First-principles data

* atomic H adsorbed on Ru(0001) precovered with 2.9 CH2CHCH2 per nm², 1.02 nm² cell: rev-vdW-DF2 net Bader charge of the adsorbate -0.27 e, change in work function due to adsorption 0.00 eV, harmonic ν_max of the adsorbate 1177 cm⁻¹